DFT results

Cl6 Ge1 Na2 Pb1 in R3 | HSE06 hybrid DFT (remark: without LO-TO splitting) | top optical phonon: 278 cm-1
Al7 As5 Sb2 in R3m | HSE06 hybrid DFT (remark: without LO-TO splitting) | top optical phonon: 388 cm-1
dehydroxylated pyrophyllite (Al2Si4O11) in P-1 | HSE06+D3(BJ) (remark: without LO-TO splitting) | top optical phonon: 1152 cm-1
Al1 As2 In3 P2 in Amm2 | optPBE-vdW (remark: without LO-TO splitting) | top optical phonon: 344 cm-1